Calculated properties

Calculations on N substituting for O at the (100) twin boundary in monoclinic HfO2 (charge -1, one solute atom per 1.10 nm²) with r2SCAN (remark: not checked against measurements; no finite-size charge correction) yield a solute binding energy at the most stable site relative to a substitutional site in bulk HfO2, negative if bound of -0.05 eV.